Simulation summary

Formula, System, Theory, Vertical displacement of GeCl at 185.59 fs [Å]
"Si0.5Ge0.5(100)-(2×1), with one H on each dimer atom, then modified (H replaced by Cl: 4.9 per nm²)", "recoil ejection of GeCl from the surface, kick along the outward normal to the group GeCl as a whole, which has 2 Ge-Si and 1 Ge-Ge bonds to the surface and whose Ge lies 2.10 Å below the highest atom, 1.22 nm² cell at 0 K, one trajectory after a recoil of 7.221 eV", r²SCAN molecular dynamics, 3.50